Simulation summary

1. hcp Ru (10$\bar{1}$0) in P6$_3$/mmc, 18.8 Å thick: PBEsol (remark: doubtful: it includes the strain energy of another functional's geometry) surface energy σ 3.44 J m-2
2. PdNi (100) in C2/m, 17.4 Å thick: MACE-MPA-0 (machine-learned potential) surface energy σ 1.56 J m-2
3. SrCu2Sb2 in P4/nmm, (100) surface, 11.5 Å film: vdW-DF surface energy σ 0.63 J m-2
4. ordered NiGe$_{0.5}$Si$_{0.5}$ (100) in Pmn2$_1$, 5.1 Å thick: PBE surface energy σ 1.52 J m-2
5. TiCoCuAl in P4mm, (110) surface, 5.9 Å film: SevenNet-0 (machine-learned potential) surface energy σ 1.47 J m-2
6. ordered Ge$_{0.5}$Si$_{0.5}$O$_2$ (110) in C222$_1$, 14.9 Å thick: PBEsol surface energy σ 0.96 J m-2
7. GeSe$_2$ (010) in Fdd2, 16.1 Å thick: PW91 (remark: doubtful: it includes the strain energy of another functional's geometry) surface energy σ 0.18 J m-2
8. rock salt NaCl (110) in Fm$\bar{3}$m, 9.9 Å thick: r2SCAN+D3(BJ) (remark: doubtful: it includes the strain energy of another functional's geometry) surface energy σ 0.50 J m-2; vs experiment: NaCl (Fm-3m): surface energy 0.3 J/m² (experimental)